NaLiZrF6 in P312 (on the lattice of NaLiTiF6) was studied in DFT-PBEsol (remark: doubtful), where its conduction-band effective mass equals 5.22 m_e.
Within HSEsol, Zn5MgS5Se in P3m1 is found to have a conduction-band effective mass of 0.19 m_e.
Within MS2, PbCdTe2 in R3m is found to have a conduction-band effective mass of 0.44 m_e.
Within HSE06+D3, C16H2Br2F10N4 in P-1 (under 6 GPa pressure) is found to have a conduction-band effective mass of 3.03 m_e.